Relaxed structures from a DFT study of S on Si's site next to Te on Si's site in Si (Fd-3m)

They can include metastable forms and reference structures, such as a clean host or a free molecule. Learned potentials proposed many of the starting structures, and made any amorphous part.

A periodic cell (SSi214Te), relaxed in HSE06:
216
Lattice="16.3327 0 0 0 0 16.3327 0 -16.3327 0" pbc="T T T"
Si 6.127 -15.65 0.678
Si 11.549 -15.64 0.673
Si 0.783 -15.549 0.685
Si 3.44 -12.892 0.678
Si 8.843 -12.924 0.677
Si 14.289 -12.919 0.683
Si 0.682 -10.206 0.678
Si 6.133 -10.199 0.681
Si 11.567 -10.21 0.681
Si 3.409 -7.489 0.677
Si 8.828 -7.505 0.686
Si 14.29 -7.497 0.682
Si 0.693 -4.783 0.673
Si 6.122 -4.766 0.681
Si 11.504 -4.829 0.713
Te 14.25 -2.082 0.721
Si 3.414 -2.044 0.683
Si 8.835 -2.043 0.682
Si 4.764 -14.29 2.034
Si 10.198 -14.283 2.044
Si 15.638 -14.305 2.014
Si 2.043 -11.569 2.034
Si 7.483 -11.569 2.039
Si 12.928 -11.564 2.044
Si 10.201 -8.857 2.042
Si 15.653 -8.853 2.042
Si 4.763 -8.849 2.039
Si 12.922 -6.151 2.049
Si 2.05 -6.135 2.044
Si 7.475 -6.131 2.042
Si 4.768 -3.405 2.044
Si 10.182 -3.41 2.049
Si 2.027 -0.694 2.014
Si 7.479 -0.679 2.042
Si 15.741 -3.56 2.199
Si 12.773 -0.592 2.199
Si 3.388 -15.655 3.38
Si 8.841 -15.654 3.403
Si 14.299 -15.64 3.422
Si 0.678 -12.944 3.38
Si 6.124 -12.933 3.4
Si 11.57 -12.931 3.402
Si 3.399 -10.209 3.4
Si 8.843 -10.214 3.406
Si 14.29 -10.21 3.404
Si 0.679 -7.491 3.403
Si 6.118 -7.49 3.406
Si 11.559 -7.502 3.413
Si 3.402 -4.763 3.402
Si 8.83 -4.774 3.413
Si 0.693 -2.034 3.422
Si 6.122 -2.042 3.404
Si 14.258 -4.829 3.467
Si 11.504 -2.074 3.467
Si 2.038 -14.295 4.749
Si 7.483 -14.29 4.763
Si 12.927 -14.283 4.774
Si 4.763 -11.569 4.758
Si 10.206 -11.573 4.765
Si 15.655 -11.575 4.755
Si 12.93 -8.857 4.77
Si 2.042 -8.849 4.763
Si 7.483 -8.849 4.764
Si 15.656 -6.158 4.797
Si 4.76 -6.127 4.765
Si 10.204 -6.129 4.768
Si 2.05 -3.405 4.774
Si 7.475 -3.403 4.77
Si 12.922 -3.41 4.79
Si 4.758 -0.678 4.755
Si 10.174 -0.676 4.797
Si 15.65 -0.682 4.775
Si 6.121 -15.653 6.12
Si 11.568 -15.654 6.13
Si 0.684 -15.649 6.125
Si 3.401 -12.932 6.114
Si 8.846 -12.933 6.125
Si 14.295 -12.924 6.128
Si 0.679 -10.211 6.12
Si 6.123 -10.21 6.124
Si 11.566 -10.214 6.129
Si 3.399 -7.487 6.125
Si 8.843 -7.49 6.129
Si 14.286 -7.505 6.144
Si 0.679 -4.764 6.13
Si 6.118 -4.767 6.129
Si 11.559 -4.774 6.141
Si 3.409 -2.038 6.128
Si 8.828 -2.047 6.144
Si 14.29 -2.043 6.136
Si 4.765 -14.287 7.477
Si 10.208 -14.29 7.488
Si 15.655 -14.289 7.484
Si 2.046 -11.568 7.477
Si 7.487 -11.569 7.485
Si 12.932 -11.569 7.488
Si 15.658 -8.851 7.49
Si 4.764 -8.846 7.485
Si 10.207 -8.849 7.488
Si 2.042 -6.124 7.488
Si 7.483 -6.125 7.488
Si 12.93 -6.131 7.496
Si 4.763 -3.4 7.488
Si 10.201 -3.403 7.496
Si 15.653 -3.404 7.492
Si 2.043 -0.678 7.484
Si 7.482 -0.675 7.49
Si 12.929 -0.679 7.492
Si 14.294 -15.65 8.845
Si 3.408 -15.648 8.837
Si 0.685 -12.924 8.837
Si 6.127 -12.93 8.845
Si 11.571 -12.933 8.848
Si 3.403 -10.206 8.845
Si 8.847 -10.21 8.849
Si 14.291 -10.199 8.838
Si 6.123 -7.485 8.849
Si 3.399 -4.761 8.848
Si 14.29 -4.766 8.849
Si 0.682 -2.039 8.845
Si 6.133 -2.042 8.838
Si 11.567 -2.042 8.849
Si 8.852 -15.653 8.85
Si 0.679 -7.481 8.85
Si 11.566 -7.49 8.853
Si 8.843 -4.767 8.853
Si 2.049 -14.284 10.196
Si 7.494 -14.287 10.206
Si 12.937 -14.29 10.208
Si 4.766 -11.566 10.205
Si 10.213 -11.569 10.208
Si 15.662 -11.546 10.184
Si 2.046 -8.838 10.206
Si 7.487 -8.846 10.208
Si 12.932 -8.849 10.208
Si 4.763 -6.119 10.208
Si 10.206 -6.126 10.211
Si 15.655 -6.116 10.214
Si 2.043 -3.395 10.208
Si 7.483 -3.4 10.208
Si 12.928 -3.405 10.203
Si 4.787 -0.671 10.184
Si 10.217 -0.677 10.214
Si 15.657 -0.676 10.205
Si 14.293 -12.892 11.531
Si 3.44 -2.039 11.531
Si 11.592 -15.655 11.583
Si 0.691 -15.642 11.556
Si 6.135 -15.648 11.563
Si 3.405 -12.927 11.566
Si 8.858 -12.932 11.57
Si 0.685 -10.198 11.563
Si 6.127 -10.206 11.569
Si 11.571 -10.209 11.572
Si 3.401 -7.475 11.57
Si 8.846 -7.487 11.572
Si 14.295 -7.489 11.563
Si 6.124 -4.761 11.572
Si 11.57 -4.763 11.57
Si 0.678 -4.741 11.584
Si 8.843 -2.038 11.563
Si 14.289 -2.044 11.557
Si 4.775 -14.284 12.923
Si 10.223 -14.295 12.934
Si 15.669 -14.227 12.866
Si 2.049 -11.557 12.923
Si 7.494 -11.568 12.926
Si 12.937 -11.569 12.928
Si 4.765 -8.838 12.926
Si 10.208 -8.849 12.929
Si 15.655 -8.845 12.928
Si 2.038 -6.11 12.934
Si 7.483 -6.124 12.929
Si 12.927 -6.135 12.922
Si 4.764 -3.395 12.928
Si 10.198 -3.405 12.922
Si 15.638 -3.375 12.944
Si 2.106 -0.664 12.866
Si 7.488 -0.678 12.928
Si 12.957 -0.694 12.944
Si 14.288 -15.55 14.188
Si 0.783 -2.044 14.188
Si 3.415 -15.642 14.281
Si 8.847 -15.649 14.288
Si 0.691 -12.918 14.281
Si 6.135 -12.924 14.286
Si 11.592 -12.945 14.294
Si 3.408 -10.198 14.286
Si 8.852 -10.211 14.292
Si 14.294 -10.206 14.289
Si 0.684 -7.486 14.288
Si 6.121 -7.481 14.292
Si 11.568 -7.491 14.293
Si 8.841 -4.764 14.293
Si 14.299 -4.784 14.279
Si 3.388 -4.741 14.294
Si 6.127 -2.039 14.289
Si 11.549 -2.034 14.279
S 16.101 -0.232 15.204
Si 7.488 -14.289 15.649
Si 2.106 -14.227 15.636
Si 10.217 -11.575 15.649
Si 15.657 -11.566 15.647
Si 4.787 -11.546 15.643
Si 7.482 -8.851 15.646
Si 2.043 -8.845 15.649
Si 10.174 -6.158 15.648
Si 4.758 -6.116 15.649
Si 12.773 -3.56 15.564
Si 4.767 -0.676 15.647
Si 12.957 -14.306 15.665
Si 12.929 -8.853 15.651
Si 15.65 -6.136 15.654
Si 2.027 -3.375 15.665
Si 7.479 -3.404 15.651
Si 10.197 -0.682 15.654

A periodic cell (SSi214Te, charge +1, net moment 1 μB), relaxed in HSE06:
216
Lattice="16.3327 0 0 0 0 16.3327 0 -16.3327 0" pbc="T T T"
Si 6.119 -15.653 0.677
Si 0.678 -15.649 0.683
Si 11.562 -15.647 0.692
Si 3.402 -12.933 0.68
Si 8.844 -12.929 0.683
Si 14.286 -12.923 0.692
Si 0.681 -10.199 0.689
Si 6.125 -10.21 0.678
Si 11.568 -10.205 0.683
Si 3.407 -7.491 0.673
Si 8.849 -7.486 0.679
Si 14.291 -7.48 0.677
Si 0.681 -4.766 0.678
Si 6.13 -4.768 0.673
Si 11.572 -4.763 0.68
Si 3.405 -2.042 0.677
Si 8.838 -2.042 0.689
Si 14.288 -2.04 0.683
Si 4.764 -14.29 2.039
Si 15.65 -14.289 2.044
Si 2.04 -11.57 2.039
Si 7.485 -11.569 2.042
Si 15.647 -8.85 2.038
Si 4.765 -8.85 2.038
Si 10.207 -8.846 2.042
Si 2.043 -6.133 2.03
Si 7.489 -6.126 2.038
Si 12.929 -6.125 2.039
Si 4.772 -3.404 2.03
Si 10.209 -3.401 2.039
Si 15.651 -3.405 2.035
Si 2.044 -0.679 2.035
Si 7.489 -0.675 2.038
Si 12.928 -0.678 2.044
Si 10.205 -14.286 2.051
Si 12.925 -11.566 2.051
Si 3.405 -15.654 3.397
Si 8.851 -15.653 3.409
Si 14.288 -15.649 3.402
Si 0.677 -12.925 3.4
Si 6.126 -12.933 3.401
Si 11.569 -12.93 3.413
Si 3.407 -10.215 3.397
Si 8.849 -10.21 3.402
Si 14.291 -10.211 3.408
Si 0.688 -7.505 3.383
Si 6.13 -7.491 3.397
Si 11.572 -7.487 3.401
Si 3.416 -4.777 3.382
Si 8.854 -4.768 3.397
Si 14.293 -4.766 3.397
Si 0.684 -2.045 3.388
Si 6.144 -2.048 3.383
Si 11.565 -2.038 3.401
Si 15.649 -6.159 4.729
Si 2.052 -3.413 4.731
Si 4.798 -0.677 4.729
Si 15.656 -0.685 4.749
Si 2.047 -14.283 4.754
Si 7.488 -14.29 4.763
Si 12.933 -14.294 4.774
Si 4.767 -11.572 4.76
Si 10.207 -11.569 4.768
Si 15.65 -11.577 4.774
Si 2.043 -8.859 4.755
Si 7.489 -8.85 4.762
Si 12.929 -8.849 4.764
Si 4.77 -6.131 4.757
Si 10.211 -6.128 4.76
Si 7.498 -3.404 4.755
Si 12.922 -3.408 4.754
Si 10.216 -0.678 4.774
Si 6.131 -15.654 6.123
Si 11.585 -15.651 6.147
Si 0.673 -15.644 6.104
Si 3.403 -12.929 6.124
Si 8.848 -12.933 6.126
Si 14.29 -12.945 6.146
Si 0.681 -10.211 6.122
Si 6.13 -10.215 6.121
Si 11.572 -10.209 6.126
Si 3.416 -7.506 6.111
Si 8.854 -7.491 6.121
Si 14.293 -7.492 6.123
Si 0.72 -4.832 6.057
Si 6.145 -4.777 6.111
Si 11.568 -4.764 6.124
Si 3.471 -2.081 6.057
Si 8.85 -2.042 6.122
Si 14.283 -2.035 6.104
Si 15.579 -3.558 7.33
Si 2.197 -0.608 7.331
Si 4.774 -14.283 7.48
Si 10.207 -14.289 7.493
Si 15.669 -14.305 7.514
Si 2.045 -11.565 7.482
Si 7.488 -11.57 7.487
Si 12.927 -11.568 7.493
Si 4.772 -8.859 7.484
Si 15.651 -8.854 7.483
Si 10.209 -8.849 7.487
Si 2.052 -6.158 7.476
Si 7.498 -6.133 7.484
Si 12.922 -6.135 7.48
Si 4.797 -3.413 7.475
Si 10.204 -3.406 7.483
Si 7.493 -0.679 7.483
Si 12.944 -0.698 7.515
Si 8.844 -15.649 8.849
Si 0.68 -12.913 8.847
Si 11.527 -12.889 8.848
Si 3.405 -10.211 8.846
Si 8.838 -10.199 8.846
Si 14.288 -10.205 8.849
Si 0.684 -7.5 8.844
Si 6.144 -7.505 8.84
Si 3.471 -4.832 8.807
Si 8.85 -4.766 8.846
Te 0.706 -2.068 8.821
Si 6.139 -2.045 8.844
Si 11.552 -2.041 8.848
Si 3.423 -15.644 8.854
Si 14.187 -15.547 8.854
Si 6.127 -12.925 8.85
Si 11.565 -7.488 8.851
Si 14.283 -4.785 8.854
Si 2.013 -14.305 10.191
Si 7.484 -14.289 10.21
Si 12.859 -14.221 10.23
Si 4.754 -11.577 10.21
Si 15.646 -11.562 10.214
Si 10.183 -11.544 10.219
Si 2.044 -8.854 10.209
Si 7.489 -8.85 10.213
Si 12.928 -8.845 10.21
Si 4.798 -6.159 10.211
Si 10.216 -6.115 10.21
Si 15.656 -6.14 10.204
Si 7.492 -3.405 10.209
Si 12.944 -3.374 10.191
Si 4.778 -0.685 10.204
Si 10.2 -0.674 10.214
Si 2.197 -3.558 10.281
S 15.185 -0.212 10.675
Si 6.125 -15.649 11.572
Si 11.549 -15.64 11.581
Si 3.381 -12.945 11.57
Si 8.836 -12.923 11.574
Si 14.28 -12.911 11.58
Si 0.679 -10.205 11.572
Si 6.119 -10.211 11.569
Si 11.562 -10.197 11.574
Si 3.405 -7.492 11.567
Si 8.851 -7.48 11.569
Si 14.288 -7.486 11.572
Si 0.673 -4.785 11.577
Si 6.131 -4.766 11.567
Si 11.584 -4.742 11.57
Si 3.423 -2.035 11.577
Si 8.844 -2.04 11.572
Si 0.674 -15.547 11.673
Si 14.187 -2.033 11.673
Si 4.753 -14.294 12.927
Si 10.192 -14.28 12.94
Si 2.035 -11.568 12.933
Si 7.477 -11.566 12.935
Si 12.92 -11.554 12.94
Si 4.764 -8.849 12.931
Si 10.205 -8.838 12.935
Si 15.65 -8.845 12.932
Si 2.047 -6.135 12.938
Si 7.488 -6.125 12.931
Si 12.933 -6.114 12.927
Si 4.774 -3.408 12.938
Si 10.207 -3.396 12.933
Si 15.669 -3.374 12.916
Si 2.013 -0.698 12.916
Si 7.484 -0.678 12.932
Si 15.63 -14.221 13
Si 12.859 -0.658 13.001
Si 3.381 -15.651 14.275
Si 8.836 -15.647 14.298
Si 14.279 -15.64 14.311
Si 0.679 -12.889 14.333
Si 6.115 -12.93 14.291
Si 11.564 -12.925 14.296
Si 3.402 -10.209 14.288
Si 8.844 -10.205 14.292
Si 14.286 -10.197 14.298
Si 0.677 -7.488 14.296
Si 6.126 -7.487 14.288
Si 11.569 -7.476 14.291
Si 3.403 -4.764 14.292
Si 8.848 -4.763 14.288
Si 14.29 -4.742 14.276
Si 0.68 -2.041 14.308
Si 6.127 -2.038 14.295
Si 11.527 -2.041 14.333
Si 4.767 -6.128 15.649
Si 15.65 -6.115 15.644
Si 4.753 -0.678 15.644
Si 2.035 -14.289 15.653
Si 7.477 -14.286 15.655
Si 12.92 -14.28 15.668
Si 4.759 -11.569 15.653
Si 10.204 -11.565 15.656
Si 15.641 -11.544 15.677
Si 2.04 -8.849 15.651
Si 7.485 -8.846 15.653
Si 12.925 -8.838 15.655
Si 10.207 -6.12 15.653
Si 2.045 -3.406 15.656
Si 7.488 -3.401 15.651
Si 12.928 -3.396 15.653
Si 10.183 -0.669 15.677
Si 15.646 -0.674 15.66

A periodic cell (SSi214Te, charge +2), relaxed in HSE06:
216
Lattice="16.3327 0 0 0 0 16.3327 0 -16.3327 0" pbc="T T T"
Si 0.653 -4.747 0.648
Si 3.386 -2.014 0.647
Si 6.129 -15.647 0.686
Si 11.529 -15.639 0.694
Si 3.41 -12.92 0.689
Si 8.833 -12.92 0.683
Si 14.277 -12.891 0.694
Si 0.682 -10.202 0.684
Si 6.123 -10.206 0.679
Si 11.559 -10.194 0.683
Si 3.407 -7.489 0.673
Si 8.845 -7.484 0.679
Si 14.286 -7.49 0.686
Si 6.128 -4.768 0.673
Si 11.559 -4.772 0.689
Si 8.84 -2.043 0.684
Si 0.741 -15.493 0.84
Si 14.132 -2.102 0.84
Si 4.765 -14.289 2.044
Si 2.038 -11.563 2.045
Si 7.477 -11.562 2.047
Si 4.762 -8.847 2.042
Si 10.201 -8.839 2.047
Si 15.652 -8.844 2.044
Si 2.048 -6.106 2.018
Si 7.486 -6.123 2.042
Si 12.928 -6.127 2.044
Si 4.744 -3.409 2.018
Si 10.202 -3.4 2.045
Si 7.483 -0.68 2.044
Si 10.184 -14.275 2.058
Si 15.604 -14.217 2.115
Si 12.914 -11.545 2.058
Si 15.656 -3.405 2.064
Si 2.043 -0.685 2.064
Si 12.856 -0.633 2.115
Si 3.41 -15.644 3.413
Si 8.833 -15.649 3.413
Si 14.277 -15.639 3.442
Si 0.683 -12.893 3.44
Si 6.121 -12.926 3.407
Si 11.56 -12.922 3.411
Si 3.404 -10.207 3.403
Si 8.843 -10.205 3.405
Si 14.288 -10.194 3.413
Si 0.681 -7.473 3.388
Si 6.127 -7.488 3.398
Si 11.564 -7.482 3.407
Si 3.4 -4.761 3.396
Si 8.845 -4.765 3.403
Si 14.283 -4.772 3.413
Si 0.674 -2.035 3.421
Si 6.112 -2.043 3.388
Si 11.532 -2.044 3.44
Si 2.038 -14.288 4.77
Si 7.477 -14.286 4.77
Si 12.914 -14.275 4.788
Si 4.76 -11.567 4.766
Si 10.201 -11.562 4.77
Si 15.643 -11.548 4.785
Si 2.042 -8.842 4.755
Si 7.484 -8.846 4.764
Si 12.925 -8.839 4.77
Si 4.766 -6.127 4.754
Si 10.206 -6.122 4.766
Si 15.655 -6.127 4.764
Si 2.044 -3.405 4.765
Si 7.481 -3.403 4.754
Si 12.926 -3.4 4.77
Si 4.766 -0.684 4.764
Si 10.187 -0.672 4.785
Si 15.647 -0.675 4.78
Si 6.123 -15.654 6.127
Si 0.682 -15.649 6.131
Si 11.559 -15.649 6.139
Si 3.404 -12.93 6.126
Si 8.843 -12.928 6.128
Si 14.288 -12.92 6.139
Si 0.685 -10.204 6.129
Si 6.126 -10.209 6.124
Si 11.567 -10.205 6.128
Si 3.409 -7.491 6.114
Si 8.848 -7.487 6.124
Si 14.292 -7.484 6.127
Si 0.683 -4.767 6.122
Si 6.129 -4.77 6.114
Si 11.569 -4.765 6.126
Si 3.406 -2.044 6.122
Si 8.843 -2.047 6.129
Si 14.287 -2.043 6.131
Si 4.762 -14.291 7.486
Si 10.201 -14.286 7.494
Si 15.652 -14.289 7.489
Si 2.042 -11.578 7.491
Si 7.484 -11.569 7.487
Si 12.925 -11.562 7.494
Si 4.765 -8.851 7.482
Si 15.651 -8.855 7.478
Si 10.207 -8.846 7.487
Si 2.048 -6.134 7.472
Si 7.49 -6.127 7.482
Si 12.93 -6.123 7.486
Si 4.773 -3.409 7.472
Si 10.217 -3.403 7.491
Si 15.653 -3.408 7.48
Si 2.047 -0.682 7.48
Si 7.494 -0.68 7.478
Si 12.928 -0.68 7.489
Si 3.407 -15.659 8.844
Si 8.845 -15.654 8.849
Si 14.286 -15.647 8.843
Si 6.127 -12.935 8.845
Si 3.409 -10.219 8.842
Si 8.848 -10.209 8.846
Si 14.292 -10.206 8.849
Si 0.694 -7.512 8.82
Si 6.131 -7.493 8.84
Si 11.574 -7.488 8.845
Si 3.418 -4.779 8.825
Si 8.858 -4.77 8.842
Si 14.298 -4.768 8.844
Si 0.69 -2.051 8.832
Si 6.151 -2.056 8.82
Si 0.681 -12.945 8.86
Si 11.564 -12.926 8.85
Si 11.584 -2.043 8.86
Si 2.048 -14.315 10.227
Si 7.486 -14.291 10.21
Si 12.928 -14.289 10.206
Si 4.766 -11.579 10.205
Si 10.206 -11.567 10.211
Si 15.655 -11.569 10.205
Si 2.048 -8.861 10.199
Si 7.49 -8.851 10.206
Si 12.93 -8.847 10.21
Si 15.651 -6.171 10.162
Si 4.772 -6.133 10.2
Si 10.218 -6.127 10.205
Si 2.057 -3.418 10.175
Si 7.5 -3.409 10.199
Si 12.954 -3.409 10.227
Si 4.81 -0.68 10.162
Si 10.207 -0.684 10.205
Si 15.656 -0.685 10.182
Si 0.715 -4.843 11.489
Si 3.482 -2.076 11.49
Si 0.653 -15.685 11.585
Si 6.128 -15.659 11.565
Si 11.559 -15.644 11.561
Si 3.4 -12.936 11.572
Si 8.845 -12.93 11.567
Si 14.282 -12.92 11.561
Si 0.683 -10.211 11.565
Si 6.129 -10.219 11.563
Si 11.569 -10.207 11.567
Si 3.418 -7.508 11.553
Si 8.858 -7.491 11.563
Si 14.298 -7.489 11.565
Si 6.147 -4.779 11.553
Si 11.575 -4.761 11.572
Si 8.85 -2.044 11.565
Si 14.324 -2.014 11.586
Si 15.684 -3.506 12.827
Si 2.145 -0.713 12.827
Si 4.744 -14.315 12.924
Si 10.202 -14.288 12.933
Si 15.656 -14.268 12.928
Si 2.044 -11.568 12.927
Si 7.48 -11.578 12.93
Si 12.926 -11.563 12.933
Si 4.773 -8.861 12.924
Si 15.653 -8.852 12.925
Si 10.217 -8.842 12.93
Si 2.057 -6.158 12.915
Si 7.5 -6.134 12.924
Si 12.953 -6.106 12.924
Si 4.796 -3.418 12.915
Si 10.207 -3.405 12.927
Si 7.491 -0.682 12.925
Si 12.907 -0.685 12.928
S 1.162 -2.523 13.81
Si 14.131 -15.493 14.231
Si 3.386 -15.685 14.319
Si 8.84 -15.649 14.29
Si 0.674 -12.912 14.297
Si 6.112 -12.945 14.29
Si 11.532 -12.893 14.289
Si 3.406 -10.211 14.289
Si 8.843 -10.204 14.286
Si 14.287 -10.202 14.29
Si 0.69 -7.501 14.282
Si 6.151 -7.512 14.277
Si 11.584 -7.473 14.29
Si 3.482 -4.843 14.256
Si 8.85 -4.767 14.289
Si 14.324 -4.747 14.319
Si 6.14 -2.051 14.282
Si 11.55 -2.035 14.297
Si 2.044 -14.268 15.648
Si 4.766 -11.569 15.649
Si 15.656 -6.151 15.648
Si 10.207 -6.127 15.649
Si 2.144 -3.506 15.62
Si 12.907 -3.405 15.648
Si 4.79 -0.685 15.648
Si 7.483 -14.289 15.653
Si 12.856 -14.217 15.7
Si 15.647 -11.552 15.657
Si 10.187 -11.548 15.661
Si 2.047 -8.852 15.651
Si 7.494 -8.855 15.653
Si 12.928 -8.844 15.653
Si 4.81 -6.171 15.653
Si 7.491 -3.408 15.651
Si 10.191 -0.675 15.657
Te 15.627 -0.656 15.677

A periodic cell (SSi214Te, charge +2), relaxed in HSE06:
216
Lattice="16.3327 0 0 0 0 16.3327 0 -16.3327 0" pbc="T T T"
Si 6.116 -15.652 0.674
Si 0.68 -15.647 0.685
Si 11.56 -15.646 0.694
Si 3.403 -12.932 0.68
Si 8.843 -12.928 0.683
Si 14.285 -12.921 0.694
Si 0.682 -10.2 0.688
Si 6.126 -10.209 0.678
Si 11.568 -10.204 0.683
Si 3.408 -7.493 0.671
Si 8.849 -7.486 0.678
Si 14.291 -7.477 0.674
Si 0.682 -4.766 0.676
Si 6.132 -4.769 0.671
Si 11.571 -4.764 0.68
Si 3.406 -2.042 0.676
Si 8.839 -2.043 0.688
Si 14.287 -2.041 0.685
Si 4.764 -14.29 2.039
Si 15.65 -14.288 2.044
Si 2.041 -11.571 2.038
Si 7.485 -11.568 2.042
Si 4.766 -8.85 2.037
Si 15.648 -8.851 2.037
Si 10.207 -8.846 2.042
Si 2.045 -6.135 2.027
Si 7.49 -6.127 2.037
Si 12.929 -6.125 2.039
Si 4.774 -3.406 2.027
Si 10.21 -3.401 2.038
Si 15.651 -3.406 2.034
Si 2.046 -0.679 2.034
Si 7.49 -0.676 2.037
Si 12.927 -0.678 2.044
Si 10.204 -14.285 2.051
Si 12.924 -11.565 2.051
Si 3.407 -15.656 3.396
Si 8.853 -15.652 3.411
Si 14.289 -15.65 3.401
Si 0.678 -12.928 3.401
Si 6.128 -12.933 3.399
Si 11.567 -12.928 3.412
Si 3.408 -10.216 3.395
Si 8.849 -10.209 3.401
Si 14.291 -10.213 3.411
Si 0.69 -7.507 3.381
Si 6.132 -7.493 3.395
Si 11.573 -7.488 3.399
Si 3.419 -4.78 3.378
Si 8.856 -4.769 3.395
Si 14.295 -4.767 3.396
Si 6.146 -2.05 3.381
Si 0.686 -2.047 3.385
Si 11.567 -2.039 3.401
Si 15.65 -6.162 4.726
Si 2.056 -3.416 4.723
Si 4.801 -0.678 4.726
Si 15.659 -0.687 4.744
Si 2.051 -14.283 4.753
Si 7.488 -14.29 4.763
Si 12.933 -14.294 4.769
Si 4.769 -11.573 4.758
Si 10.207 -11.567 4.768
Si 15.652 -11.582 4.777
Si 2.045 -8.861 4.753
Si 7.49 -8.85 4.761
Si 12.929 -8.849 4.763
Si 4.773 -6.133 4.754
Si 10.212 -6.129 4.758
Si 7.5 -3.406 4.753
Si 12.923 -3.411 4.753
Si 10.221 -0.68 4.777
Si 0.677 -15.65 6.101
Si 6.131 -15.655 6.12
Si 11.589 -15.646 6.147
Si 3.405 -12.928 6.122
Si 8.847 -12.932 6.124
Si 14.285 -12.95 6.147
Si 0.682 -10.211 6.121
Si 6.132 -10.216 6.119
Si 11.571 -10.208 6.124
Si 3.419 -7.51 6.108
Si 8.856 -7.493 6.119
Si 14.295 -7.492 6.12
Si 0.729 -4.837 6.05
Si 6.149 -4.78 6.108
Si 11.568 -4.766 6.122
Si 3.477 -2.09 6.05
Si 8.85 -2.042 6.121
Si 14.29 -2.037 6.101
Si 15.592 -3.562 7.325
Si 2.201 -0.62 7.326
Si 4.774 -14.283 7.476
Si 10.205 -14.287 7.492
Si 15.68 -14.308 7.518
Si 2.047 -11.565 7.48
Si 7.489 -11.571 7.486
Si 12.927 -11.566 7.492
Si 4.774 -8.861 7.482
Si 15.651 -8.853 7.481
Si 10.21 -8.849 7.486
Si 2.056 -6.164 7.471
Si 7.5 -6.135 7.482
Si 12.923 -6.135 7.476
Si 4.804 -3.416 7.471
Si 10.204 -3.408 7.48
Si 7.493 -0.679 7.481
Si 12.947 -0.708 7.518
Si 8.842 -15.647 8.847
Si 6.126 -12.928 8.849
Si 11.523 -12.884 8.845
Si 3.406 -10.211 8.845
Si 8.839 -10.2 8.845
Si 14.287 -10.203 8.847
Si 0.686 -7.503 8.841
Si 6.146 -7.507 8.837
Si 11.567 -7.486 8.849
Si 3.477 -4.837 8.798
Si 8.85 -4.766 8.845
Te 0.705 -2.066 8.822
Si 6.142 -2.047 8.841
Si 3.426 -15.65 8.85
Si 14.189 -15.549 8.878
Si 0.677 -12.904 8.85
Si 14.29 -4.787 8.85
Si 11.543 -2.037 8.85
Si 2.009 -14.308 10.179
Si 7.483 -14.288 10.209
Si 12.851 -14.212 10.242
Si 4.749 -11.582 10.208
Si 15.644 -11.554 10.216
Si 10.182 -11.543 10.221
Si 2.046 -8.853 10.208
Si 7.49 -8.851 10.212
Si 12.927 -8.844 10.209
Si 4.801 -6.162 10.21
Si 10.221 -6.11 10.208
Si 15.659 -6.144 10.201
Si 7.493 -3.406 10.208
Si 12.947 -3.37 10.179
Si 4.783 -0.687 10.201
Si 10.193 -0.672 10.216
Si 2.202 -3.562 10.267
S 15.17 -0.198 10.689
Si 6.126 -15.65 11.571
Si 11.537 -15.637 11.583
Si 3.38 -12.95 11.575
Si 8.833 -12.921 11.574
Si 14.277 -12.897 11.583
Si 0.68 -10.203 11.573
Si 6.116 -10.213 11.568
Si 11.56 -10.194 11.574
Si 3.407 -7.492 11.565
Si 8.853 -7.477 11.568
Si 14.289 -7.487 11.571
Si 0.677 -4.787 11.57
Si 6.131 -4.767 11.565
Si 11.589 -4.74 11.575
Si 3.426 -2.037 11.57
Si 8.842 -2.041 11.573
Si 0.649 -15.549 11.671
Si 14.189 -2.009 11.671
Si 4.758 -14.294 12.927
Si 10.187 -14.276 12.945
Si 2.035 -11.566 12.933
Si 7.476 -11.565 12.935
Si 12.915 -11.547 12.945
Si 4.764 -8.849 12.931
Si 10.204 -8.836 12.935
Si 15.65 -8.844 12.933
Si 2.051 -6.135 12.937
Si 7.488 -6.125 12.931
Si 12.933 -6.119 12.927
Si 4.774 -3.411 12.937
Si 10.205 -3.396 12.933
Si 15.68 -3.37 12.913
Si 2.009 -0.708 12.913
Si 7.483 -0.678 12.933
Si 15.618 -14.212 13.009
Si 12.851 -0.646 13.009
Si 3.38 -15.646 14.271
Si 8.833 -15.646 14.3
Si 14.277 -15.637 14.323
Si 0.682 -12.884 14.336
Si 6.115 -12.928 14.293
Si 11.561 -12.922 14.299
Si 3.403 -10.208 14.288
Si 8.843 -10.204 14.292
Si 14.285 -10.194 14.3
Si 0.678 -7.486 14.293
Si 6.128 -7.488 14.287
Si 11.567 -7.476 14.293
Si 3.405 -4.766 14.292
Si 8.847 -4.764 14.288
Si 14.285 -4.74 14.271
Si 0.677 -2.037 14.316
Si 6.126 -2.039 14.293
Si 11.523 -2.042 14.336
Si 2.041 -8.849 15.649
Si 4.769 -6.129 15.648
Si 15.652 -6.11 15.638
Si 7.489 -3.401 15.649
Si 4.749 -0.68 15.638
Si 2.035 -14.287 15.654
Si 7.475 -14.285 15.656
Si 12.915 -14.276 15.673
Si 4.759 -11.567 15.653
Si 10.202 -11.563 15.658
Si 15.639 -11.543 15.678
Si 7.485 -8.846 15.652
Si 12.924 -8.836 15.656
Si 10.207 -6.12 15.653
Si 2.047 -3.408 15.655
Si 12.927 -3.396 15.654
Si 10.182 -0.667 15.678
Si 15.644 -0.672 15.666
